Calculated properties

1. Tl3AgPu2Se6 (space group C2/m): r2SCAN+rVV10 average electron effective mass 5.90 m0
2. K5Pb2F13 (space group C2/m): r²SCAN average electron effective mass 1.20 m0
3. CrGe2F6 (space group C2/c): r2SCAN+U+rVV10 average electron effective mass 3.00 m0
4. kieserite-type CoSeO4·H2O: r2SCAN+U average electron effective mass 0.55 m0
5. Cs3Cd2PaO6 (space group P-3m1): r²SCAN average electron effective mass 1.10 m0
6. Ag2Zn(CO3)2 (space group R-3): r²SCAN average electron effective mass 0.63 m0
7. LiReO4 (space group P-1): r²SCAN average electron effective mass 15.00 m0
8. Na2Ni2PaS4 (space group C2/m): r²SCAN average electron effective mass 2.00 m0
9. NbP4O12 (space group C2/c): r²SCAN average electron effective mass 36.00 m0
10. Cs2PbCdBr6 (space group Fm-3m): r2SCAN+rVV10 average electron effective mass 0.28 m0
11. C5H5N6NaO (space group P21/c): r2SCAN+rVV10 average electron effective mass 10.00 m0
12. Rb2WCl6 (space group C2/m): r2SCAN+U+rVV10 average electron effective mass 5.40 m0
13. NbSb3(PO4)6 (space group R3): r²SCAN average electron effective mass 0.78 m0
14. Ba2BiNbO6 (space group C2/m): r²SCAN average electron effective mass 0.61 m0
15. Li3Pm2TbSe6 (space group C2/m): r²SCAN average electron effective mass 0.44 m0
16. Na2MgNiF6 (space group P21/c): r2SCAN+U average electron effective mass 23.00 m0
17. Na2RhCuH6 (space group P-3m1): r²SCAN average electron effective mass 0.51 m0
18. MgCd2O3 (space group Cc): r²SCAN average electron effective mass 0.23 m0
19. BaFeF4 (space group Cmc21): r2SCAN+U average electron effective mass 1.00 m0
20. SrCo(SeO4)2 (space group R-3): r2SCAN+U average electron effective mass 0.51 m0
21. Ra2FeWO6 (space group I4/mmm): r2SCAN+U average electron effective mass 1.30 m0
22. Pb2SeS (space group R-3m): r2SCAN+rVV10 average electron effective mass 0.18 m0
23. PdP3O9 (space group P-1): r²SCAN average electron effective mass 18.00 m0
24. Cs2MoI4Cl2 (space group P-1): r2SCAN+U+rVV10 average electron effective mass 1.20 m0
25. Pb(SeH)Br (space group C2/m): r2SCAN+rVV10 average electron effective mass 0.56 m0
26. C3H10Cl2N2 (space group P21/c): r2SCAN+rVV10 average electron effective mass 3.90 m0
27. Ni4AmO8 (space group C2/m): r2SCAN+U average electron effective mass 2.80 m0
28. Fr2ZnSe2 (space group Ibam): r2SCAN+rVV10 average electron effective mass 0.22 m0
29. CsCdBr2F (space group P4/mmm): r2SCAN+rVV10 average electron effective mass 0.28 m0
30. Ho4GaSbS9 (space group Aea2): r²SCAN average electron effective mass 3.10 m0
31. NaInGeS3 (space group P21/m): r2SCAN+rVV10 average electron effective mass 0.41 m0
32. SmBiW2O9 (space group Pnma): r²SCAN average electron effective mass 1.50 m0